Computed values

intermetallic NiSn8 [P-62m, hexagonal] by r2SCAN meta-GGA → ΔHf 0.1 eV per atom
cadmium mercury zinc selenide CdHg2Zn2Se5 [R3m, rhombohedral] by GGA-PBEsol → ΔHf -0.4 eV per atom
C18H15IF3NO [P1, triclinic] by SevenNet-l3i5+D3(BJ) (machine-learned potential) → ΔHf -0.3 eV per atom
CdS (cadmium(II) sulfide) [P3m1, trigonal] by HSE06 hybrid DFT (remark: doubtful: it includes the strain energy of another functional's geometry) → ΔHf -0.7 eV per atom; vs experiment: CdS (wurtzite, P63mc): formation enthalpy = -144.3 kJ/mol (298 K)